DFT results

With r2SCAN+rVV10, we obtain for Co(C₁₀H₈N₂)(C₂O₄) (#5) an out-of-plane distance between a layer's outermost nuclei of 4.15 Å, an interlayer distance in the bulk crystal of 5.39 Å and a minimum interlayer atom–atom distance of 2.25 Å. With r2SCAN+rVV10 with HSE06 band edges, we obtain for the point defect Sb_Te in α-antimony telluride (6c lattice site at (0, 0, 0.21) in reduced coordinates) a transition level ε(0/−) measured from the VBM of 0.00 eV and a transition level ε(0/−) measured down from the CBM of 0.43 eV. Calculations on the (101̄1) huntite-type yttrium gallium borate surface (#155) (outermost layer 2 O, subsurface Ga, from the bulk band edges) with DFT-r2SCAN yield a VBM depth below vacuum of 8.01 eV. With r2SCAN+rVV10, we obtain for the (010) In₄Se₃S surface (#31) (outermost layer 2 In, subsurface 2 Se) a surface energy σ of 0.10 J/m². Calculations on the point defect Mn_Mg in calcium magnesium metasilicate diopside with r2SCAN with HSE06 band edges yield a luminescence band width at 300 K for capture of an electron by the defect with charge +1 of 0.84 eV. Calculations on H vacancy in NaPO3NH3 (P63) with DFT-HSE06 yield a transition level ε(+/0) measured from the VBM of 1.60 eV, a transition level ε(+/0) measured down from the CBM of 5.46 eV, a transition level ε(0/−) measured from the VBM of 2.20 eV and a transition level ε(0/−) measured down from the CBM of 4.87 eV. With DFT-HSE06, we obtain for diffusion of interstitial Na in rutile titanium dioxide (charge state +1) (remark: this method missed its lab check) a migration energy along the [0 0 1] direction of 0.28 eV. Calculations on diffusion of interstitial In in ordered zinc-blende SiGe (#216) (charge state +1) with DFT-r2SCAN (remark: In r2SCAN the search met a form with two or more host atoms on other elements' sites, 1.3 eV under the path's top) yield a ΔEm for 3D migration of 1.45 eV. With DFT-HSE06, we obtain for C on O's site next to Nb on Zr's site in monoclinic ZrO2 (P21/c) a net spin moment at charge +3 of 0 μ_B, a net spin moment at charge -1 of 0 μ_B and a net spin moment at charge -2 of 1 μ_B. With DFT-r2SCAN, we obtain for a dilute P solute in Ga₂CoZr₆ (#189) (remark: it replaces Co) a solution enthalpy at the solid solubility limit of 0.40 eV and a volume change of the host lattice of 1.8 Å³ per solute atom. Calculations on a random alloy of Y5IrRhIn4 (Pbam) with DFT-r2SCAN yield a ΔEf of -0.79 eV atom⁻¹. Calculations on the point defect Cl_O in cubic zirconium tungstate (#198) (crystallographic site 4a located at 0.48, 0.48, 0.48) with r2SCAN with HSE06 band edges (remark: further charges may be stable) yield a zero-phonon line energy E_ZPL for capture of a hole by the defect with charge 0 of 3.88 eV, a reorganisation energy λ for hole capture by a centre of charge 0 of 0.81 eV, an average vibrational quantum for hole capture by a center of charge 0 of 99 meV, a S (Huang–Rhys, lower bound) for h⁺ capture at q = 0 of 8.2, a classical hole capture barrier (q = 0) of 2.92 eV and a vertical emission energy for radiative hole capture by the 0 state of 3.08 eV. With r2SCAN+rVV10 with HSE06 band edges, we obtain for the point defect V_As in α-arsenic triselenide (4e site at (0.11, 0.18, 0.49), most favorable growth conditions for the defect) (remark: further charges may be stable) a midgap formation energy of 0.88 eV. With r2SCAN with HSE06 band edges, we obtain for the point defect V_Si in BeMgSi₂P₄ (#82) (2d (0, 0.5, 0.75), growth limit minimizing the defect's ΔHf) a midgap formation energy of 2.02 eV. With DFT-HSE06, we obtain for Se vacancy in Tc3Se4I (P21/c) (site 4e at 0.3 0.6 0.26) a transition level ε(+/0) measured from the VBM of 0.33 eV and a transition level ε(+/0) measured down from the CBM of 1.12 eV. Calculations on a random alloy of SrAg1.5Rh0.5Ge2 (I4/mmm) with DFT-r2SCAN yield an avg. NN spacing (Ag–Ge) of 2.66 Å and an avg. NN spacing (Rh–Ge) of 2.48 Å. Calculations on the point defect F_O in tetragonal scheelite bismuth vanadate (at the chemical potential limit most favorable to the defect) with r2SCAN with HSE06 band edges yield a midgap formation energy of -0.16 eV. With r2SCAN with HSE06 band edges, we obtain for the point defect Hᵢ in yttrium molybdate (Y₂Mo₃O₁₂) (#32) a full width at half maximum of the emission band at 300 K for hole capture at charge 0 of 0.75 eV. With r2SCAN+rVV10, we obtain for the (213̄0) wurtzite copper(I) iodide surface (#186) (outermost layer CuI, subsurface CuI) an out-of-plane displacement of outer copper atoms (positive away from the slab centre) of -1.06 Å and an out-of-plane displacement of outer iodine atoms (positive away from the slab centre) of 0.38 Å. With r2SCAN with HSE06 band edges, we obtain for the point defect Al_Si in HfNa₂Si₂O₇ (#2) (on the 2i (0.27, 0.85, 0.85) site) a ZPL energy for electron capture by the 0 charge state of 4.71 eV, a reorganization energy for electron capture by the q = 0 defect of 1.70 eV, a mean phonon energy ħω for electron capture at q = 0 of 58 meV, a lower limit on the Huang–Rhys factor for electron capture by a center of charge 0 of 29.2, a classical ΔEb for nonradiative electron capture at charge 0 of 1.33 eV and a free-to-bound emission peak (radiative electron capture, initial q = 0) of 3.01 eV. Calculations on Cl on S's site next to Ta on Mo's site in 2H-MoS2 (P63/mmc) with DFT-HSE06 yield a transition level ε(0/−) measured from the VBM of 1.37 eV and a transition level ε(0/−) measured down from the CBM of 0.07 eV. Calculations on the (010) IrP₃O₉ surface (#2) (outermost layer a half-occupied layer of O, subsurface a half-occupied layer of Ir, a half-occupied layer of O and O) with DFT-r2SCAN yield a workfunction of 7.91 eV. Calculations on the point defect V_Ag in AlInAg₂Te₄ (#82) (2c lattice site at (0, 0.5, 0.25) in reduced coordinates) with DD-RSH-CAM yield a transition level ε(0/−) measured from the VBM of 0.05 eV and a transition level ε(0/−) measured down from the CBM of 1.80 eV. Calculations on F on O's site in ilmenite-type TiSnO3 (R-3) with r2SCAN+rVV10 with HSE06 band edges yield a transition level ε(+/0) measured from the VBM of 1.24 eV and a transition level ε(+/0) measured down from the CBM of 0.65 eV.